Calculated properties

Calculations on the reaction AlCl2F* → AlClF* + Cl* on Al/Ni-terminated NiAl(110) with harmonic transition-state theory on RPBE//rev-vdW-DF2 yield a log10 k_f(200 °C) in s⁻¹ of 8.6, a log10 k_f(300 °C) in s⁻¹ of 9.4, a log10 k_f(400 °C) in s⁻¹ of 9.9, a log10 of the site-normalized backward rate constant in s⁻¹ at unit coverages, 300 °C of 12.2 and a log10 of the reactive sticking coefficient at 300 °C of -0.2.
With harmonic transition-state theory on optB88-vdW//rev-vdW-DF2, we obtain for the dissociation of adsorbed MoO((CH₃)₃CN) into adsorbed MoO and adsorbed (CH₃)₃CN on Mo(321) (remark: the same calculation in rev-vdW-DF2 missed its lab check on barriers) a log10 k_f(200 °C) in s⁻¹ of 5.3, a log10 k_f(300 °C) in s⁻¹ of 6.7, a log10 k_f(400 °C) in s⁻¹ of 7.6 and a log10 of the site-normalized backward rate constant in s⁻¹ at unit coverages, 300 °C of 6.4.
Calculations on the reaction CoCp2* → Co(cyclo[CCHCHCHCH])(Cp)* + H* on Co(0001) with harmonic transition-state theory on optB88-vdW//rev-vdW-DF2 (remark: the same calculation in rev-vdW-DF2 missed its lab check on barriers; it probably has a faster way to split) yield a log10 k_f(200 °C) in s⁻¹ of 9.7, a log10 k_f(300 °C) in s⁻¹ of 10.2, a log10 k_f(400 °C) in s⁻¹ of 10.5, a log10 of the site-normalized backward rate constant in s⁻¹ at unit coverages, 300 °C of -3.1 and a log10 of the reactive sticking coefficient at 300 °C of 0.0.
With harmonic transition-state theory on RPBE//rev-vdW-DF2, we obtain for the reaction W((CH3)3CN)2* → W((CH3)3CN)* + (CH3)3CN* on Si-terminated tetragonal WSi2(112) (remark: a much lower path may exist) a log10 k_f(200 °C) in s⁻¹ of -3.0, a log10 k_f(300 °C) in s⁻¹ of -0.1, a log10 k_f(400 °C) in s⁻¹ of 1.9 and a log10 of the site-normalized backward rate constant in s⁻¹ at unit coverages, 300 °C of -2.5.
With harmonic transition-state theory on rev-vdW-DF2, we obtain for the reaction CpH* → (Cp)* + H* on Si-terminated PtSi(011) (axes b < a < c) (remark: this method missed its lab check on barriers; a much lower path may exist) a log10 k_f(200 °C) in s⁻¹ of -0.5, a log10 k_f(300 °C) in s⁻¹ of 2.0, a log10 k_f(400 °C) in s⁻¹ of 3.7, a log10 of the site-normalized backward rate constant in s⁻¹ at unit coverages, 300 °C of 3.6 and a log10 of the reactive sticking coefficient at 300 °C of 0.0.
With harmonic transition-state theory on r2SCAN+rVV10//rev-vdW-DF2, we obtain for the reaction Si3H8* → SiH3SiHSiH3* + H* on Co/Si-terminated CoSi(100) (remark: the same calculation in rev-vdW-DF2 missed its lab check on barriers; an adsorbate has partly split; it probably has a faster way to split; no saddle was found on the path; the slab's lower magnetic state isn't used) a log10 k_f(200 °C) in s⁻¹ of 10.8, a log10 k_f(300 °C) in s⁻¹ of 11.4 and a log10 k_f(400 °C) in s⁻¹ of 11.8.
Calculations on dissociation of adsorbed cyclo[CH₂CH₂CH₂CH₂CH₂] into cyclo[CH₂CH₂CH₂CH₂CH]* and H* on Ru(101̄5) with harmonic transition-state theory on r2SCAN+rVV10//rev-vdW-DF2 (remark: the same calculation in rev-vdW-DF2 missed its lab check on barriers) yield a log10 k_f(200 °C) in s⁻¹ of 11.8, a log10 k_f(300 °C) in s⁻¹ of 11.9, a log10 k_f(400 °C) in s⁻¹ of 12.0, a log10 of the site-normalized backward rate constant in s⁻¹ at unit coverages, 300 °C of 5.3 and a log10 of the reactive sticking coefficient at 300 °C of 0.0.
Calculations on the reaction CH2CH* → C2H2* + H* on Si-terminated Mo5Si3(110) with harmonic transition-state theory on r2SCAN+rVV10//rev-vdW-DF2 (remark: the same calculation in rev-vdW-DF2 missed its lab check on barriers; the barrier may be too low, as DFT didn't follow the whole path) yield a log10 k_f(200 °C) in s⁻¹ of 6.6, a log10 k_f(300 °C) in s⁻¹ of 7.7, a log10 k_f(400 °C) in s⁻¹ of 8.4 and a log10 of the site-normalized backward rate constant in s⁻¹ at unit coverages, 300 °C of 2.9.
With harmonic transition-state theory on RPBE//rev-vdW-DF2, we obtain for the reaction Rh(Me-amd)(CO)* → Rh(CO)* + Me-amd* on Si-terminated MnP-type RhSi(011) (axes b < a < c) (Me-amd: N,N'-dimethylacetamidinate) a log10 k_f(200 °C) in s⁻¹ of 8.3, a log10 k_f(300 °C) in s⁻¹ of 9.0, a log10 k_f(400 °C) in s⁻¹ of 9.5 and a log10 of the site-normalized backward rate constant in s⁻¹ at unit coverages, 300 °C of 7.0.
Calculations on the elementary step MoOI₃* + * → MoOI₂* + I* on tetragonal MoSi₂(112) with Si termination with harmonic transition-state theory on r2SCAN+rVV10//rev-vdW-DF2 (remark: the same calculation in rev-vdW-DF2 missed its lab check on barriers; the saddle has no imaginary mode on a rigid slab; the barrier may be too low, as DFT didn't follow the whole path) yield a log10 k_f(200 °C) in s⁻¹ of 7.5, a log10 k_f(300 °C) in s⁻¹ of 8.3, a log10 k_f(400 °C) in s⁻¹ of 8.9 and a log10 of the site-normalized backward rate constant in s⁻¹ at unit coverages, 300 °C of 3.7.
Calculations on the reaction SiH3Cl* → SiH2Cl* + H* on Si-terminated TaSi2(10-12) with harmonic transition-state theory on rev-vdW-DF2 (remark: this method missed its lab check on barriers; it probably has a faster way to split) yield a log10 k_f(200 °C) in s⁻¹ of 13.0, a log10 k_f(300 °C) in s⁻¹ of 13.1, a log10 k_f(400 °C) in s⁻¹ of 13.1, a log10 of the site-normalized backward rate constant in s⁻¹ at unit coverages, 300 °C of 9.5 and a log10 of the reactive sticking coefficient at 300 °C of 0.0.
With harmonic transition-state theory on rev-vdW-DF2, we obtain for the reaction Hf(NH2)I2* → Hf(HI)(NH)I* on Hf/N-terminated HfN(100) (remark: this method missed its lab check on barriers; the program warned about an electronic state) a log10 k_f(200 °C) in s⁻¹ of -9.1, a log10 k_f(300 °C) in s⁻¹ of -5.1, a log10 k_f(400 °C) in s⁻¹ of -2.2 and a log10(k_−1/s⁻¹), reverse step, T = 300 °C of 11.3.
With harmonic transition-state theory on r2SCAN+rVV10//rev-vdW-DF2, we obtain for the surface reaction Al(CH₃)₂* + TiBr₄* → Al(CH₃)₂Br* + TiBr₃* on the Al-terminated γ-TiAl(110) surface (remark: the same calculation in rev-vdW-DF2 missed its lab check on barriers; the energy of spin polarization is rev-vdW-DF2's; a lower minimum lies just before the saddle; the slab's lower magnetic state isn't used) a log₁₀(k_1/s⁻¹), forward step, per site with θ = 1 for each adsorbed reactant, T = 200 °C of 11.8, a log₁₀(k_1/s⁻¹), forward step, per site with θ = 1 for each adsorbed reactant, T = 300 °C of 11.8 and a log₁₀(k_1/s⁻¹), forward step, per site with θ = 1 for each adsorbed reactant, T = 400 °C of 11.8.
With harmonic transition-state theory on optB88-vdW//rev-vdW-DF2, we obtain for acac* + N₂H₄* → Hacac* + NH₂NH* on Ir(111) (Hacac: acetylacetone (enol), acac: acetylacetonate) (remark: the same calculation in rev-vdW-DF2 missed its lab check on barriers) a log₁₀(k_1/s⁻¹), forward step, per site with θ = 1 for each adsorbed reactant, T = 200 °C of 12.0, a log₁₀(k_1/s⁻¹), forward step, per site with θ = 1 for each adsorbed reactant, T = 300 °C of 12.0, a log₁₀(k_1/s⁻¹), forward step, per site with θ = 1 for each adsorbed reactant, T = 400 °C of 12.1 and a log10 of the site-normalized backward rate constant in s⁻¹ at unit coverages, 300 °C of 11.0.
With harmonic transition-state theory on rev-vdW-DF2, we obtain for the reaction cyclo[CH(SiCl2)CHCHCHCH]* → cyclo[CH(SiCl)CHCHCHCH]* + Cl* on Ni-terminated δ-Ni2Si(100) (axes b < a < c) (remark: this method missed its lab check on barriers) a log10 k_f(200 °C) in s⁻¹ of 9.8, a log10 k_f(300 °C) in s⁻¹ of 10.3, a log10 k_f(400 °C) in s⁻¹ of 10.6 and a log10 of the site-normalized backward rate constant in s⁻¹ at unit coverages, 300 °C of 9.5.
Calculations on hydrogen loss from adsorbed C₂H₅ (C₂H₅* → CH₃CH* + H*) on the Ni/Si-terminated NiSi(010) slab with bulk axes b < a < c with harmonic transition-state theory on r2SCAN+rVV10//rev-vdW-DF2 (remark: the same calculation in rev-vdW-DF2 missed its lab check on barriers) yield a log10 k_f(200 °C) in s⁻¹ of 0.0, a log10 k_f(300 °C) in s⁻¹ of 2.3, a log10 k_f(400 °C) in s⁻¹ of 4.0 and a log10 of the site-normalized backward rate constant in s⁻¹ at unit coverages, 300 °C of 0.5.
Calculations on surface decomposition of MoF₂* to MoF* + F* on the Si termination of Mo₃Si(110) with harmonic transition-state theory on optB88-vdW//rev-vdW-DF2 (remark: the same calculation in rev-vdW-DF2 missed its lab check on barriers) yield a log10 k_f(200 °C) in s⁻¹ of 11.6, a log10 k_f(300 °C) in s⁻¹ of 11.8, a log10 k_f(400 °C) in s⁻¹ of 11.9 and a log10 of the site-normalized backward rate constant in s⁻¹ at unit coverages, 300 °C of 7.5.
Calculations on surface decomposition of AlI₄* to AlI₃* + I* on the Al termination of Al₃Ta(110) with harmonic transition-state theory on rev-vdW-DF2 (remark: this method missed its lab check on barriers; a bond is so stretched that an adsorbate may be little more than its pieces) yield a log10 k_f(200 °C) in s⁻¹ of 11.8, a log10 k_f(300 °C) in s⁻¹ of 11.9 and a log10 k_f(400 °C) in s⁻¹ of 11.9.
Calculations on Ta(NH)Br₅* → Ta(HBr)NBr₄* on the N-terminated ε-TaN(101̄1) surface with harmonic transition-state theory on RPBE//rev-vdW-DF2 (remark: only an estimate, as no saddle converged) yield a log10 k_f(200 °C) in s⁻¹ of 3.2, a log10 k_f(300 °C) in s⁻¹ of 5.2, a log10 k_f(400 °C) in s⁻¹ of 6.6 and a log10(k_−1/s⁻¹), reverse step, T = 300 °C of 8.1.
Calculations on the loss of one O atom from adsorbed CC(O)O to the Cu(111) surface, leaving CCO* and O* with harmonic transition-state theory on rev-vdW-DF2 (remark: this method missed its lab check on barriers) yield a log10 k_f(200 °C) in s⁻¹ of 9.5, a log10 k_f(300 °C) in s⁻¹ of 10.1, a log10 k_f(400 °C) in s⁻¹ of 10.5 and a log10 of the site-normalized backward rate constant in s⁻¹ at unit coverages, 300 °C of 2.4.
Calculations on C₂H₅* → C₂H₄* + H* on the Si-terminated C54-TiSi₂(111) surface with harmonic transition-state theory on RPBE//rev-vdW-DF2 yield a log10 k_f(200 °C) in s⁻¹ of -1.9, a log10 k_f(300 °C) in s⁻¹ of 0.6, a log10 k_f(400 °C) in s⁻¹ of 2.3 and a log10 of the site-normalized backward rate constant in s⁻¹ at unit coverages, 300 °C of 6.0.
Calculations on the reaction NH3* + Cl* → NH2* + HCl* on Si-terminated NbSi2(10-12) with harmonic transition-state theory on optB88-vdW//rev-vdW-DF2 (remark: the same calculation in rev-vdW-DF2 missed its lab check on barriers) yield a log₁₀(k_1/s⁻¹), forward step, per site with θ = 1 for each adsorbed reactant, T = 200 °C of 0.7, a log₁₀(k_1/s⁻¹), forward step, per site with θ = 1 for each adsorbed reactant, T = 300 °C of 2.9, a log₁₀(k_1/s⁻¹), forward step, per site with θ = 1 for each adsorbed reactant, T = 400 °C of 4.4 and a log10 of the site-normalized backward rate constant in s⁻¹ at unit coverages, 300 °C of 7.7.
Calculations on Ir(CH₂CHCH₂)(CO)₃* → Ir(CH₂CHCH)(CO)₃* + H* on Al/Ir-terminated IrAl(110) with harmonic transition-state theory on optB88-vdW//rev-vdW-DF2 (remark: the same calculation in rev-vdW-DF2 missed its lab check on barriers) yield a log10 k_f(200 °C) in s⁻¹ of 4.5, a log10 k_f(300 °C) in s⁻¹ of 6.1, a log10 k_f(400 °C) in s⁻¹ of 7.2, a log10 of the site-normalized backward rate constant in s⁻¹ at unit coverages, 300 °C of 5.6 and a log10 of the reactive sticking coefficient at 300 °C of 0.0.
Calculations on the loss of one H atom from adsorbed RhH(CO)₃ to the Rh(111) surface, leaving Rh(CO)₃* and H* with harmonic transition-state theory on optB88-vdW//rev-vdW-DF2 (remark: the same calculation in rev-vdW-DF2 missed its lab check on barriers) yield a log10 k_f(200 °C) in s⁻¹ of 10.8, a log10 k_f(300 °C) in s⁻¹ of 11.2, a log10 k_f(400 °C) in s⁻¹ of 11.4 and a log10 of the site-normalized backward rate constant in s⁻¹ at unit coverages, 300 °C of 9.0.